Calculated properties

r2SCAN gives Cr on Y's site in YAG (Y3Al5O12) (space group Ia-3d) (remark: this charge state isn't settled) a nearest-neighbour Cr–O distance, charge state +3 of 1.78 Å and an off-center displacement of Cr (charge state +3) of 0.60 Å.